Computed values

formula; case; theory; remark; result
the reaction N2H4* → NH2NH* + H* on Mo(110) precovered with 10.7 O per nm²; 1.12 nm² cell; RPBE//rev-vdW-DF2; "the layer rearranges into a lower form than its reference; the layer has a lower arrangement that the search missed; the barrier may be too high, as the path starts above the reactants' lowest state"; reverse activation barrier from the separately adsorbed products 1.83 eV
reaction HCOOH* → HCO* + OH* on Ru(10-15) precovered with 0.6 cymene per nm²; 1.69 nm² cell, cymene: p-cymene; r2SCAN+rVV10//rev-vdW-DF2; "the same calculation in rev-vdW-DF2 missed its lab check on clean surfaces' barriers; the search may have missed a lower arrangement of the layer"; reverse activation barrier from the separately adsorbed products 1.64 eV
reaction Ti(N(CH3)2)2Cl2* → Ti(N(CH3)2)Cl2* + N(CH3)2* on Si-terminated C54-TiSi2(111) precovered with 17.6 Si per nm²; simulation cell of 1.36 nm² in the surface plane; RPBE//rev-vdW-DF2; "the surface itself rearranges; the layer rearranges into a lower form than its reference; the layer has a lower arrangement that the search missed; the saddle has no imaginary mode on a rigid slab; counts from the reactant's rearranged layer; the search may have missed a lower arrangement of the layer; DFT didn't follow the whole path"; reverse activation barrier from the separately adsorbed products 1.18 eV
reaction SiCl* → Cl* + Si* on Si-terminated tetragonal MoSi2(112) precovered with 4.8 Si per nm²; simulation cell of 1.24 nm² in the surface plane; r2SCAN+rVV10//rev-vdW-DF2; "the same calculation in rev-vdW-DF2 missed its lab check on clean surfaces' barriers; an adsorbed state may be short-lived; the barrier may be far too high, as the path may not begin at the reactant's lowest pose; the surface itself rearranges; a lower path, on which other bonds change too, may exist"; reverse activation barrier from the separately adsorbed products 1.21 eV
Si2H6* → 2 SiH3* on Si-precovered Rh(111) (9.9 Si/nm²); simulation cell of 1.01 nm² in the surface plane; RPBE//rev-vdW-DF2; -; "reverse activation barrier from the separately adsorbed products 1.88 eV; apparent activation barrier, referenced to the gas-phase reactant 0.93 eV"
Al(CH3)2Cl* → Al(CH3)2* + Cl* on Al-terminated θ-CuAl2(001) with 21.9 Cu/nm² preadsorbed; simulation cell of 1.46 nm² in the surface plane; r2SCAN+rVV10//rev-vdW-DF2; "the same calculation in rev-vdW-DF2 missed its lab check on clean surfaces' barriers; the surface itself rearranges; the layer rearranges into a lower form than its reference; an adsorbed state may be short-lived; the layer has a lower arrangement that the search missed; the barrier may be too high, as the path starts above the reactants' lowest state; counts from the reactant's rearranged layer; the top may be too high, as its layer is in a higher form than the reactant's; the layer is metastable"; reverse activation barrier from the separately adsorbed products 0.53 eV
HCl(ads) → Cl(ads) + H(ads) on Ir(111) at 5.8 nm⁻² O precoverage; simulation cell of 1.03 nm² in the surface plane; RPBE//rev-vdW-DF2; -; "reverse activation barrier from the separately adsorbed products 0.79 eV; transition-state energy relative to that on the clean surface, both referenced to the gas phase 0.02 eV"
reaction Co(CH2CHCH2)(CO)3* → Co(CH2CHCH2)(CO)2* + CO* on Co/Si-terminated CoSi(100) precovered with 3.8 CO per nm²; simulation cell of 1.56 nm² in the surface plane; r2SCAN+rVV10//rev-vdW-DF2; "the same calculation in rev-vdW-DF2 missed its lab check on clean surfaces' barriers; the energy of spin polarization is rev-vdW-DF2's; an adsorbed state may be short-lived; the barrier may be too high, as the path starts above the reactants' lowest state; an earlier saddle may be higher; the slab's lower magnetic state isn't used"; reverse activation barrier from the separately adsorbed products 2.56 eV
decomposition of AlH(CH3)2* to AlH(CH3)* + CH3* on the (110) face of NiAl terminated by both aluminum and nickel and carrying 12.8 Al adatoms per square nanometer; simulation cell of 0.94 nm² in the surface plane; optB88-vdW//rev-vdW-DF2; "the same calculation in rev-vdW-DF2 missed its lab check on clean surfaces' barriers; an adsorbed state may be short-lived; the surface itself rearranges"; reverse activation barrier from the separately adsorbed products 0.21 eV